We ran DFT (r2SCAN) on K2ThF6 [#71] and found that its energy offset between the first and second valence bands is 0.00 eV. We ran DFT (r2SCAN) on AgRhS2 [#156] and found that its energy offset between the first and second valence bands is 0.06 eV. We ran r²SCAN+rVV10 on Cs3RbAg2P2 [Pm] and found that its energy offset between the first and second valence bands is 0.45 eV. We ran r²SCAN+rVV10 on C11H19NO6 [P-1] and found that its energy offset between the first and second valence bands is 0.00 eV. When stannite-type Cu2ZnSiSe4 is calculated with DFT (r2SCAN), the energy offset between the first and second valence bands is 0.00 eV. When C7H7NS4W [#2] is calculated with r²SCAN+rVV10, the energy offset between the first and second valence bands is 0.06 eV. When CsDy2Cu3S5 [#63] is calculated with DFT (r2SCAN), the energy offset between the first and second valence bands is 0.04 eV. We ran r²SCAN+rVV10 on C13H21BrMgO [P-1] and found that its energy offset between the first and second valence bands is 0.00 eV. When ZnIn2GeN4 [#121] is calculated with DFT (r2SCAN), the energy offset between the first and second valence bands is 0.00 eV. We ran DFT (r2SCAN) on Ta2O5 [#8] and found that its energy offset between the first and second valence bands is 0.02 eV. We ran r²SCAN+rVV10 on Cs3HgBr5 [Pnma] and found that its energy offset between the first and second valence bands is 0.00 eV. We ran r²SCAN+rVV10 on RbLiCl2 [#63] and found that its energy offset between the first and second valence bands is 0.09 eV.